First-principles data

With HSE, we obtain for the Ga_Al-Zr_Al complex in sapphire (Al2O3) (charge 0, spin 1/2, about C1 symmetry, nucleus: Al with 6 O at 1.82 to 1.98 Å, 3.64 Å from the atom with the most spin) (remark: this charge is never the stable one; the isotropic part lacks core polarization) a ²⁷Al principal hyperfine constant Aii (smallest in magnitude) of 15.0 MHz, a principal ²⁷Al hyperfine coupling of second-largest magnitude of 15.2 MHz and a principal ²⁷Al hyperfine coupling of largest magnitude of 17.8 MHz.

With HSE, we obtain for Ga on Al's site next to Zr on Al's site in wurtzite AlN (space group P63mc) (charge 0, spin 1/2, about Cs symmetry, nucleus: Al with 4 N at 1.85 to 1.90 Å, 3.21 Å from the atom with the most spin, mean of 2 alike) (remark: the isotropic part lacks core polarization) a ²⁷Al principal hyperfine constant Aii (smallest in magnitude) of 17.4 MHz, a principal ²⁷Al hyperfine coupling of second-largest magnitude of 17.9 MHz and a principal ²⁷Al hyperfine coupling of largest magnitude of 21.8 MHz.